Mg$_2$HgP$_2$ [P3m1, No. 156] / HSE / calculated band gap E$_g$: 0.8 eV